DFT results

Crystal	Symmetry	System	Theory	Remark	Surface energy γ [J m⁻²]
(001)-oriented Ta2VC3 surface	Immm	film thickness 4.6 Å	DFT (PBE)	doubtful: it includes the strain energy of another functional's geometry	3.7
(010)-oriented hafnium(IV) oxide surface	P2_12_12	film thickness 5.1 Å	DFT (LDA)	doubtful: it includes the strain energy of another functional's geometry	2.7
(11-20)-oriented CdHgSeTe surface	R3m	film thickness 8.9 Å	RPBE	doubtful: it includes the strain energy of another functional's geometry	0.1
(11-20)-oriented CuPt-ordered Ga2AsSb surface	-	film thickness 4.2 Å	revPBE	doubtful: it includes the strain energy of another functional's geometry	0.3
(11-20)-oriented Na2ClBr surface	R-3m	film thickness 11.9 Å	PBE+D4	doubtful: it includes the strain energy of another functional's geometry	0.4
(101)-oriented ThCr2Si2-type BaRu2As2 surface	-	film thickness 11.9 Å	PET-OMat-S (machine-learned potential)	-	1.1
(100)-oriented diindium trioxide surface	C2/m	film thickness 12.9 Å	DFT (PBE)	-	0.5
(110)-oriented β-GaAlO3 surface	-	film thickness 8.7 Å	PET-OMAD-S (machine-learned potential)	-	1.6
(10-10)-oriented L11 NiCu surface	R-3m	film thickness 5.0 Å	DFT (PBEsol)	-	2.3
(11-20)-oriented Co2NiSi6 surface	P-3m1	film thickness 5.6 Å	r2SCAN+rVV10	-	2.1
(11-20)-oriented Sn2SSe surface	R-3m	film thickness 4.1 Å	optB88-vdW	doubtful: it includes the strain energy of another functional's geometry	0.3
(11-20)-oriented Al5PAs4 surface	R3m	film thickness 4.0 Å	MS2	doubtful: it includes the strain energy of another functional's geometry	0.7